DFT results

compound	symmetry	system	method	remark	result	measured
A15 Nb3Sn	-	-	r²SCAN+rVV10	-	density 8.92 g/cm³; energy above competing phases -71 meV/atom; cohesive energy 6.20 eV/atom; states at Fermi level 1.37 per eV per atom	density 8.92 g/cm³
GeMgO6Te(0001) surface	P312	-	r2SCAN	-	surface energy 0.91 J/m²	-
N4Ta2Y(001) surface	Pnma	-	r2SCAN	-	work function 2.99 eV	-
petedunnite (CaO6Si2Zn)	-	(010)-oriented surface	r2SCAN	-	surface energy 0.95 J/m²	-
SrY7Mo8F48	R-3	-	r2SCAN	-	volume 18.2 Å³ per atom	-
Cs2BeF4	Pnma	(010) surface	band alignment in G0W0 (on r²SCAN's bands)	-	ionisation energy by G0W0 10.58 eV; electron affinity by G0W0 -0.98 eV	-
Ba8O24Ti7Zr	I4mm	-	r2SCAN	-	formation energy -3.43 eV per atom	-
FNb3O12Sr5(10-11) surface	P63/m	-	r²SCAN+rVV10	about 0.4 eV less on a face of like energy; a learned potential puts a cut that couldn't be used 0.09 J/m² lower	semilocal electron affinity 1.46 eV; semilocal ionisation energy 6.42 eV	-